formula, space group, system, method, remark, result
Rb₂CuBiF₆, P4/mmm, -, PET-MAD-S 1.6 (machine-learned potential), -, bulk modulus B0 42 GPa
W2Mo2S7Se, P3m1, -1% biaxial strain in the (0001) plane, GFN1-xTB (tight binding), doubtful: it relaxed to a cell whose proportions differ from the given one's by over 8%, average electron effective mass 0.91 mₑ
HfZr₂O₆, Immm, under an applied pressure of 5 GPa, LDA, -, calculated VBM–CBM gap 3.43 eV
Y2TaSbO8, Cm, -, MACE-MPA-0 (machine-learned potential), -, heat of formation -2.91 eV per atom
La₂ScAlO₆, P6̄m2, -, r2SCAN, -, heat of formation -3.59 eV per atom
Mg₂ZnO₃, P3̄m1, "(0001) biaxial strain, ε = +1%", BLYP, doubtful, harmonic mean of the directional hole effective masses 1.849 mₑ
YMnSi, P4/nmm, -, r2SCAN, doubtful: it includes the strain energy of another functional's geometry, heat of formation -0.60 eV per atom
CoGaSn, I4mm, -, PET-OMat-S (machine-learned potential), -, stiffness matrix element C11 102.1 GPa; stiffness matrix element C12 51.01 GPa; stiffness matrix element C13 20.78 GPa; stiffness matrix element C33 32.47 GPa; stiffness matrix element C44 -71.96 GPa